compound; space group; system; method; strain energy E_s [meV per atom]; average in-plane normal stress (+ tensile, − compressive) [GPa]
orthorhombic ordered Zr₀.₂₅Ti₀.₇₅O₂; C222; under biaxial strain of +2.4% in the (010) plane, other dimensions fixed; DFT-r2SCAN; 20.13; 10.39